Q: What does harmonic transition-state theory on r2SCAN+rVV10//rev-vdW-DF2 give for AlF₂* → AlF* + F* on Mo(110) (remark: the same calculation in rev-vdW-DF2 missed its lab check on barriers)?
A: The lg(k_fwd/s⁻¹) at 200 °C is 7.3, the lg(k_fwd/s⁻¹) at 300 °C is 8.2, the lg(k_fwd/s⁻¹) at 400 °C is 8.9 and the base-10 logarithm of the per-site reverse rate constant in s⁻¹ at 300 °C and unit coverages is 9.2.

Task: estimate the harmonic transition-state theory on r2SCAN+rVV10//rev-vdW-DF2 result for the reaction C₂H₅* + O* → C₂H₄* + OH* on the Ru(101̄1) surface (remark: the same calculation in rev-vdW-DF2 missed its lab check on barriers; a lower path, on which other bonds change too, may exist).
Answer: 200 °C forward rate constant per site at unit coverages, log10(k/s⁻¹) 1.4, 300 °C forward rate constant per site at unit coverages, log10(k/s⁻¹) 3.3, 400 °C forward rate constant per site at unit coverages, log10(k/s⁻¹) 4.7 and base-10 logarithm of the per-site reverse rate constant in s⁻¹ at 300 °C and unit coverages 3.8